[r2SCAN+D3(BJ)] S7Si4Te (space group P1, #1) (remark: doubtful: the cell and its end members may not have kept one structure): energy of mixing from SiS2 and SiTe2 in the Ibam structure = 15.86 meV/atom